| formula | symmetry | case | functional | remark | result | measured |
|---|---|---|---|---|---|---|
| Pd2MgNiO4 | C2/m | - | PET-OMat-S (machine-learned potential) | - | atomic volume 11.6 Å³ per atom | - |
| intermetallic TiTaMo4 | #38 | - | PET-OMat-S (machine-learned potential) | - | atomic volume 16.2 Å³ per atom | - |
| gadolinium yttrium nitride GdYN2 | #123 | - | MACE-MPA-0 (machine-learned potential) | - | atomic volume 15.2 Å³ per atom | - |
| FeAl2O4 spinel | - | - | PBEsol | - | largest atomic spin magnetic moment 3.156 μB | - |
| calcium oxide CaO | - | under 12 GPa pressure | GW (G0W0 from LDA) | - | theoretical band gap 6.11 eV | CaO (Fm-3m) at ambient pressure: band gap 6.9 eV (direct, optical) |
| NbSiC2 | R3m | - | PET-OMAD-S (machine-learned potential) | - | atomic volume 12.2 Å³ per atom | - |
| ScBN2 | #156 | - | HSEsol | - | theoretical E_g (direct) 3.279 eV | - |
| perovskite SrFeO3 | - | - | revPBE | - | D(E) averaged from about 0.2 eV below to about 0.2 eV above E_F 0.224 states/eV per atom; spin polarization near the Fermi level -28.60 %; largest atomic spin magnetic moment 2.814 μB | ordered moment 2.7 μB (cubic perovskite, for Fe, 77 K, stoichiometric, helical order) |
| sodium vanadium chloride Na2V3Cl8 | #166 | - | PBEsol | not the ground state | conduction-band effective mass 1.38 m0 | - |
| intermetallic PdAuSn8 | #21 | - | LDA | doubtful: it includes the strain energy of another functional's geometry | ΔE_f -0.18 eV/atom | - |
| intermetallic Ti3Pt2CuAl6 | #44 | - | TPSS | - | D(E) averaged from about 0.4 eV below to about 0.4 eV above E_F 0.531 states/eV per atom | - |
| intermetallic AuPb4 | #68 | initial space group Aea2 | PBEsol | - | D(E) averaged from about 0.2 eV below to about 0.2 eV above E_F 0.500 states/eV per atom; ΔE relative to Ccce 0.000 meV/atom | - |